DFT results

β-Ga2O3 (C2/m) with Se on 5.56% of the O sites (3.2×10²¹ cm⁻³), periodic array of neutral dopants, site beside 3 Ga (1 of them tetrahedral), at the undoped r2SCAN lattice, no spin-orbit coupling by r2SCAN (remark: not checked against measurements; the valence band edge is ill-defined) → calculated Se p gap-level centroid, E − E_VBM 0.71 eV, calculated bottom of the Se p level in the gap, above the valence band edge -0.02 eV, calculated upper edge of the Se p gap level relative to the VBM 1.18 eV, electron occupancy of the Se p-derived defect level in the gap 100 %, Se-atom weight of the Se p gap level 36 %